Calculated properties

Q: What does GGA-PBEsol give for Ba₂CuO₃(100) surface (Immm) (3.8 Å film) (remark: doubtful)?
A: The work function is 1.26 eV.

Q: What does DFT-LDA give for the (100) surface of Pu2Pd2In (P4/mbm) (3.7 Å film) (remark: not the ground state)?
A: The work function is 3.28 eV.

Task: estimate the GGA-PBEsol result for a slab cut parallel to the (001) plane of Cu₂Al (about 11 Å thick, with Sn for the outermost Al).
Answer: work function 4.45 eV

Task: estimate the DFT-LDA result for ZrRuCoGa(110) surface (F-43m) (10.8 Å film).
Answer: work function 4.45 eV

Q: What does HSE give for Ti₃Cu₂Al₄(010) surface (C2/m) (4.2 Å film)?
A: The work function is 4.52 eV.

Task: estimate the r²SCAN result for Ti₂Co₆B(111) surface (Fm-3m) (16.7 Å film) (remark: doubtful).
Answer: work function 5.25 eV

Task: estimate the GGA-PBEsol result for Sc₃Ru₂Ni(110) surface (P4/mmm) (9.0 Å film).
Answer: work function 4.06 eV

Task: estimate the v2-sregTM result for the (0001) surface of SrHg3 (P63/mmc) (10.2 Å film).
Answer: work function 3.63 eV

Task: estimate the BEEF-vdW result for a Sb dopant on a Sn site (site 2 of 2) in a sheet of HfSn₂PtSe₈ (1 in 6).
Answer: work function 5.66 eV

Task: estimate the GGA-PBEsol result for Nb₂Rh₃Zn(110) surface (P4/mmm) (4.1 Å film).
Answer: work function 4.33 eV

Task: estimate the GGA-PBEsol result for Zr₂Ir₆B(111) surface (Fm-3m) (18.6 Å film).
Answer: work function 5.25 eV

Q: What does r2SCAN+SOC give for L10 NbIr(101) surface (11.4 Å film) (remark: doubtful: the cells may differ in a second way, such as a distortion that only some of them made, so their differences needn't come from the stated change)?
A: The work function is 4.25 eV.